Calculated properties

When BaLaSi4N7 (space group P6_3mc, No. 186) is calculated with DFT-r2SCAN (remark: without LO-TO splitting), the highest zone-center phonon is 1061 cm⁻¹. We ran DFT-r2SCAN on MnB (space group Cmcm) (remark: without LO-TO splitting) and found that its highest zone-center phonon is 746 cm⁻¹. We ran r²SCAN+rVV10 on Cs2KTbCl6 (space group Fm-3m, No. 225) (remark: has imaginary modes; without LO-TO splitting) and found that its highest zone-center phonon is 299 cm⁻¹. We ran r²SCAN+U on CaFeGaO4 (space group Cmcm, No. 63) (remark: without LO-TO splitting) and found that its highest zone-center phonon is 719 cm⁻¹. We ran r²SCAN+U on MgFe2SnO6 (space group R3, No. 146) (remark: without LO-TO splitting) and found that its highest zone-center phonon is 654 cm⁻¹. When KSr(CO3)F (space group P-6m2, No. 187) is calculated with DFT-r2SCAN (remark: without LO-TO splitting), the highest zone-center phonon is 1441 cm⁻¹. When Mg6GeO8 (space group Fm-3m, No. 225) is calculated with DFT-r2SCAN (remark: without LO-TO splitting), the highest zone-center phonon is 630 cm⁻¹. When Sr8V6O19 (space group C2, No. 5) is calculated with r²SCAN+U (remark: without LO-TO splitting), the highest zone-center phonon is 875 cm⁻¹. We ran DFT-r2SCAN on Cs3SiF7 (space group P4/mbm, No. 127) (remark: without LO-TO splitting) and found that its highest zone-center phonon is 746 cm⁻¹. When Cs2RbIrCl6 (space group Fm-3m, No. 225) is calculated with r²SCAN+rVV10 (remark: without LO-TO splitting), the highest zone-center phonon is 349 cm⁻¹. We ran DFT-r2SCAN on Ru (space group P6_3/mmc, No. 194) (remark: without LO-TO splitting) and found that its highest zone-center phonon is 231 cm⁻¹. We ran DFT-r2SCAN on RbNF6 (space group R-3, No. 148) (remark: without LO-TO splitting) and found that its highest zone-center phonon is 690 cm⁻¹. When CaMgZnF6 (space group P-31c, No. 163) is calculated with DFT-r2SCAN (remark: without LO-TO splitting), the highest zone-center phonon is 527 cm⁻¹. When LiAlSi4O10 petalite is calculated with DFT-r2SCAN (remark: without LO-TO splitting), the highest zone-center phonon is 1213 cm⁻¹. We ran r²SCAN+U+rVV10 on NiMn5O12 (space group C2/m, No. 12) (remark: without LO-TO splitting) and found that its highest zone-center phonon is 656 cm⁻¹. We ran DFT-r2SCAN on CaLaO(BO3) (space group Pnma) (remark: without LO-TO splitting) and found that its highest zone-center phonon is 1301 cm⁻¹. We ran DFT-r2SCAN on YNiPb (space group Pnma, No. 62) (remark: without LO-TO splitting) and found that its highest zone-center phonon is 189 cm⁻¹. We ran DFT-r2SCAN on Ca4Ta2O9 (space group P2_1/c, No. 14) (remark: without LO-TO splitting) and found that its highest zone-center phonon is 814 cm⁻¹. We ran DFT-r2SCAN on poitevinite (CuSO4·H2O) (remark: without LO-TO splitting) and found that its highest zone-center phonon is 3454 cm⁻¹. We ran r²SCAN+rVV10 on ordered In0.5Al0.5Sb (space group P-4m2, No. 115) (remark: without LO-TO splitting) and found that its highest zone-center phonon is 314 cm⁻¹. When Sr4AsNTe (space group Cmcm) is calculated with r²SCAN+rVV10 (remark: has imaginary modes; without LO-TO splitting), the highest zone-center phonon is 463 cm⁻¹. When FeCrO4F (space group C2/c) is calculated with r²SCAN+U (remark: without LO-TO splitting), the highest zone-center phonon is 983 cm⁻¹. We ran DFT-r2SCAN on benitoite-type BaSi4O9 (remark: without LO-TO splitting) and found that its highest zone-center phonon is 1177 cm⁻¹. When KAsO2 (space group Pbcm, No. 57) is calculated with DFT-r2SCAN (remark: without LO-TO splitting), the highest zone-center phonon is 846 cm⁻¹.